Calculated properties

Crystal  Case  Theory  Remark  Initial-state Y 3d binding-energy shift from the perfect crystal (one atom 4.3 Å from the defect's centre) [eV]  Initial-state Y 3d binding-energy shift from the perfect crystal (one atom 4.4 Å from the defect's centre) [eV]
cubic yttrium(III) oxide  oxygen–yttrium divacancy, Y site (6 × O, 2.25–2.33 Å), q = -1  r2SCAN  such values missed their lab check, which had only other elements  -0.57  -0.75